Calculated properties

Boltzmann equation in r2SCAN+rVV10, with Sr's mass set to 40 predicts that rhombohedral Sr2PrY2As4Br (R-3m, No. 166) (temperature: 300, mass of: Sr, mass: 40.0) has a r2SCAN Boltzmann-transport lattice thermal conductivity κ_lat at 300 K, averaged over x, y and z, with the mass of one element artificially changed of 4.29 W/(m·K), a r2SCAN Boltzmann-transport lattice thermal conductivity κl along the best-conducting direction at 300 K after mass substitution on one element of 5.34 W/(m·K), a minimum over directions of the lattice thermal conductivity κl at 300 K from r2SCAN Boltzmann transport with mass substitution on one element of 2.18 W/(m·K), a κL,max/κL,min at 300 K (r²SCAN, BTE, mass of one element modified) of 2.45, an isotopically pure average lattice thermal conductivity at 300 K (r2SCAN, BTE, one element's mass changed) of 4.31 W/(m·K) and a mean phonon Γ/ω at 300 K (r2SCAN BTE, atomic mass of one species altered) of 0.92 %.

Boltzmann equation in r2SCAN, with Ge's mass set to 27 gives monoclinic Al2GeO5 (C2/c, No. 15) (temperature: 300, mass of: Ge, mass: 27.0) a r2SCAN Boltzmann-transport lattice thermal conductivity κ_lat at 300 K, averaged over x, y and z, with the mass of one element artificially changed of 19.29 W/(m·K), a r2SCAN Boltzmann-transport lattice thermal conductivity κl along the best-conducting direction at 300 K after mass substitution on one element of 21.14 W/(m·K), a minimum over directions of the lattice thermal conductivity κl at 300 K from r2SCAN Boltzmann transport with mass substitution on one element of 17.38 W/(m·K), a κL,max/κL,min at 300 K (r²SCAN, BTE, mass of one element modified) of 1.22, an isotopically pure average lattice thermal conductivity at 300 K (r2SCAN, BTE, one element's mass changed) of 19.38 W/(m·K) and a mean phonon Γ/ω at 300 K (r2SCAN BTE, atomic mass of one species altered) of 0.95 %.